Computed values

## CsCl-type MgPd [Pm-3m, #221]
r2SCAN meta-GGA results
formation energy from the elements: -0.72 eV atom⁻¹

## orthorhombic La3InTe2 [Immm, #71]
r2SCAN meta-GGA results
formation energy from the elements: -1.44 eV atom⁻¹

## monoclinic Y2Mo3Si4 [P21/c, #14]
r2SCAN meta-GGA results
minimum swap energy ΔE_swap over pairs of unlike atoms: 2.90 eV

## tetragonal La2Cu2Ag [P4/mbm, #127], neutral vacancy on the copper sublattice (VCu)
r2SCAN meta-GGA results
net moment change per monovacancy (ΔM_vac): 0.00 μB

## NdPtGa3 [I-4m2]
r²SCAN+rVV10 results
formation energy from the elements: -0.82 eV atom⁻¹

## tetragonal GeSiO4 [I-4, #82], neutral vacancy on the oxygen sublattice (VO)
HSE06 hybrid DFT results
net moment change per monovacancy (ΔM_vac): 0.00 μB

## tetragonal SrMnSbF [P4/nmm, #129]
r2SCAN meta-GGA results
total magnetic moment per atom: 0.00 Bohr magnetons per atom

## rhombohedral Ca2Pd6Sb (0001) surface [R-3m, #166]
r2SCAN meta-GGA results
surface energy γ: 1.06 J/m²

## PbZn16Ti7O32 [C2/m]
r²SCANh results
calculated band gap including spin-orbit coupling: 2.93 eV
crystal density: 5.72 g/cm^3
energy above the convex hull of competing phases: 35 meV per atom

## orthorhombic Ca2Hg [Pnma, #62]
r²SCAN+rVV10 results
shear modulus μ: 14 GPa
Young's modulus (Y): 36 GPa

## tetragonal Mg4Te3Se (114) surface [I-42m, #121]
r²SCAN+rVV10 results
surface energy γ: 0.67 J/m²

## BiScSe [P4/nmm], neutral Sc vacancy
r²SCAN+rVV10 results
net moment change per monovacancy (ΔM_vac): 0.00 μB